Task: estimate the DFT (r2SCAN) result for a cubic Laves phase W<sub>2</sub>Hf(2 1 1) slab.
Answer: surface energy 3.36 J/m2